Formula	System	Functional	Remark	Quadrupole coupling C_Q of ¹⁷O [MHz]	Field-gradient asymmetry η
InGaZnO₄ (amorphous, quench rate = 3 K/ps)	O atom (bonded to 2 In and 2 Ga at 1.92 to 2.25 Å), defect-free, melt-quenched sample 1	r²SCAN	such values missed their lab check; a learned potential made the glass	-1.63	0.18